Calculated properties

LuICl₂ in C2/m was studied in r²SCAN+rVV10, where its electric field gradient V_zz at Lu equals -4.40 ×10²¹ V/m², its (V_xx − V_yy)/V_zz at the Lu site equals 0.17, its absolute value of eQV_zz/h at the lutetium nucleus equals 371 MHz, its position of the highest-frequency peak in the lutetium NQR spectrum equals 79.3 MHz, its electric field gradient V_zz at I equals -16.8 ×10²¹ V/m² and its (V_xx − V_yy)/V_zz at the I site equals 0.14.

Within r²SCAN+rVV10, Sn₂Hg₃Cs₂S₈ in P1̄ is found to have an electric field gradient V_zz at Cs of -2.26 ×10²¹ V/m², a (V_xx − V_yy)/V_zz at the Cs site of 0.24, an absolute value of eQV_zz/h at the cesium nucleus of 0.188 MHz, a position of the highest-frequency peak in the cesium NQR spectrum of 0.040 MHz, an electric field gradient V_zz at Sn of 4.85 ×10²¹ V/m² and a (V_xx − V_yy)/V_zz at the Sn site of 0.76.

Sr3FeSb2O9 in C2/m was studied in r²SCAN+U, where its electric field gradient V_zz at Fe equals 15.4 ×10²¹ V/m², its (V_xx − V_yy)/V_zz at the Fe site equals 0.07, its electric field gradient V_zz at Sb equals 5.02 ×10²¹ V/m², its (V_xx − V_yy)/V_zz at the Sb site equals 0.38, its absolute value of eQV_zz/h at the antimony nucleus equals 65.9 MHz and its position of the highest-frequency peak in the antimony NQR spectrum equals 19.3 MHz.

Within r²SCAN, Sn₅Fe₃Mn₂Cu₁₀S₂₀ in I222 is found to have an electric field gradient V_zz at Mn of 0.90 ×10²¹ V/m², a (V_xx − V_yy)/V_zz at the Mn site of 0.22, an absolute value of eQV_zz/h at the manganese nucleus of 7.22 MHz and a position of the highest-frequency peak in the manganese NQR spectrum of 2.14 MHz.

Ra2Cu3O4Cl2 in I4/mmm was studied in r²SCAN+U, where its electric field gradient V_zz at Cl equals 1.35 ×10²¹ V/m², its (V_xx − V_yy)/V_zz at the Cl site equals 0.00, its absolute value of eQV_zz/h at the chlorine nucleus equals 2.67 MHz and its position of the highest-frequency peak in the chlorine NQR spectrum equals 1.33 MHz.

ZnRhNi₂ in Cmmm was studied in r²SCAN, where its electric field gradient V_zz at Ni equals -1.82 ×10²¹ V/m², its (V_xx − V_yy)/V_zz at the Ni site equals 0.03, its absolute value of eQV_zz/h at the nickel nucleus equals 7.15 MHz, its position of the highest-frequency peak in the nickel NQR spectrum equals 3.57 MHz, its electric field gradient V_zz at Rh equals 3.36 ×10²¹ V/m² and its (V_xx − V_yy)/V_zz at the Rh site equals 0.72.

AlAuSc in P6̄2m was studied in r²SCAN, where its electric field gradient V_zz at Sc equals -1.87 ×10²¹ V/m², its (V_xx − V_yy)/V_zz at the Sc site equals 0.82, its absolute value of eQV_zz/h at the scandium nucleus equals 9.94 MHz, its position of the highest-frequency peak in the scandium NQR spectrum equals 1.97 MHz, its electric field gradient V_zz at Al equals -0.86 ×10²¹ V/m² and its (V_xx − V_yy)/V_zz at the Al site equals 0.47.

Within r²SCAN, SrMgAgZn in R3m is found to have an electric field gradient V_zz at Sr of -4.84 ×10²¹ V/m², a (V_xx − V_yy)/V_zz at the Sr site of 0.00, an absolute value of eQV_zz/h at the strontium nucleus of 35.7 MHz, a position of the highest-frequency peak in the strontium NQR spectrum of 5.94 MHz, an electric field gradient V_zz at Mg of 2.57 ×10²¹ V/m² and a (V_xx − V_yy)/V_zz at the Mg site of 0.00.